DFT results

Crystal	Symmetry	Functional	Result
tetragonal Pt9AgGa2	P4/mmm	r²SCAN	n(Pt 5d) per atom summed over filled states 9.0; band center ε_5d − EF of occupied Pt states -3.33 eV; n(Ag 4d) per atom summed over filled states 9.8; band center ε_4d − EF of occupied Ag states -4.44 eV; n(Ga 4s) per atom summed over filled states 1.2; band center ε_4s − EF of occupied Ga states -7.20 eV
monoclinic La4CS3	P2/c	r²SCAN	n(La 5d) per atom summed over filled states 1.9; n(La 4f) per atom summed over filled states 0.2; band center ε_4f − EF of occupied La states -2.50 eV; n(C 2p) per atom summed over filled states 3.2; band center ε_2p − EF of occupied C states -1.59 eV; n(S 3p) per atom summed over filled states 4.6
tetragonal Li4MnCl6F	I-4m2	r²SCAN+SOC	magnetocrystalline anisotropy K 0.23 MJ/m³; MAE 0.38 meV per magnetic atom; spin-only saturation magnetization μ₀M_s 0.18 T
orthorhombic Nb14WIr	Cmmm	r²SCAN	real part of the dielectric function at 633 nm -6.5; imaginary part of the dielectric function at 633 nm 26
beta-MgCl2	P-3m1	r²SCAN+rVV10	magnitude of the Cl quadrupole coupling constant 4.40 MHz; highest Cl NQR frequency 2.20 MHz
rhombohedral Ca4Th3UN8	R-3m	r²SCAN	D(EF) with spin-orbit interaction 0.31 per eV per atom
Hf2MnCo	P4/mmm	r²SCAN	inverse volume compressibility 163 GPa
cubic Sc6Mg2CO	Fm-3m	r²SCAN	ħω_p (intraband, unscreened) 1.14 eV; lowest plasmon frequency 12.20 eV; solar absorptance of an opaque sample 53 %; daylight transmittance of a 10 nm film 32 %; average interband ε₂ between 800 and 2500 nm 21
cubic Sn(SeO3)2 (stannic selenite)	Pa-3	r²SCAN	stiffness coefficient c11 57.6 GPa; stiffness coefficient c12 32.8 GPa; stiffness coefficient c44 42.7 GPa
Tl3NpF7	Cm	r²SCAN+U	cell volume per atom 20.4 Å3/atom
trigonal PbRhTeO6	P-31c	r²SCAN	formation enthalpy -1.10 eV/atom
cubic ScMgPtAu	F-43m	r²SCAN	ωp 7.15 eV; rms electron group velocity at EF 8.71 ×10⁵ m/s; product of electrical resistivity ρ and carrier mean free path λ 8.56 ×10⁻¹⁶ Ω m²